First-principles data

* C interstitial near the SiO₂/4H-SiC(1-100) interface, at a depth of 1.0 Å in amorphous SiO₂ from interface 2, first shell of 1 C + 3 Si for defect charge +2 and 1 C + 2 Si for -2: DFT-HSE06 (remark: one site in one model) net spin moment (charge state -1) 1 μB, length of the C atom's shortest bond, to O (charge state -1) 1.315 Å, intrinsic atomic orbital (IAO) charge of the C atom (charge state -1) -0.17 e, largest Hirshfeld spin of one atom, on C (charge state -1) 0.42 μB